crystal & space group & system & theory & result \\
\hline
(0 0 1) TiMnSb surface & P4/nmm, #129 & 12.1 Å thick layer & DFT (r2SCAN) & average nearest-neighbor distance 2.559 Å; geometric slab thickness excluding atomic radii 9.426 Å; smallest interatomic separation 2.507 Å \\
(1 0 0) CsTl2NbTe4 surface & I-42m, #121 & 12.3 Å thick layer & hybrid DFT (HSE06) & surface energy 0.12 J/m^2 \\
ZnSiO3 & Pnc2 & (010) surface, 14.4 Å film & r2SCAN+D3(BJ)-ATM & surface energy 1.11 J/m^2 \\
Ti2Mn3Si & P63/mmc & neutral Si vacancy, 36-atom cell & hybrid DFT (HSE06) & density of states within about 0.4 eV of the Fermi energy 0.571 states/eV per atom \\
Li4BaAs2 & R-3m, #166 & As-site Si (SiAs), on 1 of 14 sublattice sites & DFT (r2SCAN) & cell parameter a 4.476 Å; length of lattice vector c 25.13 Å; average distance from the dopant site to its 7 nearest neighbors 2.730 Å; per-atom volume change ΔV/V0 0.411 % \\
SrPt2SnAs & P21/m & (100) surface, 9.1 Å film & rMS-RPBEl & density of states within about 0.2 eV of the Fermi energy 0.528 states/eV per atom \\
BaCrSeO6 & C2 & neutral Cu interstitial, 27-atom cell, from the pure elements & DFT (PBEsol) & formation energy E_f 1.02 eV \\
Hg3ZnSe2Te2 & Pm, #6 & neutral Hg vacancy defect (VHg) (site 2 of 3), supercell size: 32 atoms, reference: pure elements & DFT-LDA & formation energy E_f 0.82 eV \\